Simulation summary

Y2AuCd (Fm-3m) / PET-MAD-S 1.6 (machine-learned potential) / bulk modulus: 70 GPa
Ag₂Sb₂SeS₅ (Cm), at p = 3 GPa / MACE-MPA-0 (machine-learned potential) / volume: 23.6 Å³ per atom
RhAg2Cu3 (P3m1) / MACE-MPA-0 (machine-learned potential) (remark: without LO-TO splitting) / top optical phonon: 207 cm⁻¹
GdWO4 (Cmmm) / MACE-MPA-0 (machine-learned potential) / volume: 14.0 Å³ per atom
Cs₃RhF₆ (C2/m), +1% strain applied along the [010] axis / r2SCAN meta-GGA / volume: 21.4 Å³ per atom
Mo₂S₃ (P2₁/m), +1% strain applied along the [010] axis / r2SCAN meta-GGA / lattice constant a: 6.131 Å / lattice constant b: 3.238 Å / lattice constant c: 8.671 Å / density: 5.700 g/cm³ / mean distance to the nearest neighbour: 2.383 Å / shortest distance from S to its first shell of neighbours: 2.321 Å [expt.: unstrained Mo2S3 (P21/m): density 5.91 g/cm³ (288 K)]
GaAl₄PAs₄ (R3m) / r2SCAN meta-GGA / hole mass (harmonic mean over directions): 0.260 m_e
CaRuPtSi2 (I-4m2) / SevenNet-l3i5 (machine-learned potential) / bulk modulus: 125 GPa
ZnHg₃STe₃ (Pmm2) / PET-OMAD-S (machine-learned potential) / lowest optical phonon at the zone centre (negative if imaginary): 11.71 cm⁻¹
Cu₂HgSiS₂TeSe (P1), -3% isotropic strain within the (001) plane / HSE06 hybrid DFT / calculated band gap: 1.37 eV
Ca₂MgCu₂ (Immm) / DFT (PBEsol) / energy of formation: -0.10 eV per atom
MgCd₃Se₃Te (P3m1) / DFT (PBEsol) / volume: 29.2 Å³ per atom
Hf₃Zr₃CoBi₂ (P-62m), +1% isotropic strain within the (0001) plane / r2SCAN meta-GGA / density of states within about 0.2 eV of the Fermi level: 0.634 states/eV per atom / energy relative to the unstrained cell: 2.591 meV/atom / mean in-plane stress, positive in tension: 2.125 GPa
LaIrCoO₆ (P312), at p = 8 GPa / BLYP / density of states within about 0.2 eV of the Fermi level: 0.523 states/eV per atom / spin polarisation near the Fermi level: 8.25 % / largest spin moment on one atom: 0.982 μB
Rh₂NiAl₄ (R-3m), -3% isotropic strain within the (0001) plane / r2SCAN meta-GGA / strain normal to the (0001) plane: 2.796 %
HfTaO₄ (P-42₁m) / DFT (PBEsol) / density of states within about 0.4 eV of the Fermi level: 0.483 states/eV per atom